Simulation summary

Within a calculation of effective masses (r2SCAN on HSE06's structure, without spin-orbit coupling), Y2Ba3O6 [I4/mmm, #139] is found to have an electrons' distance to the next band at their edge of 1.98 eV, a holes' least distance to the next band, among the states near their edge of 0.04 eV, a hole mass in the lightest direction of 1.13 mₑ, a distance from the holes' edge to the other spin's of 0.00 eV and a holes' distance to the next band at their edge of 0.11 eV.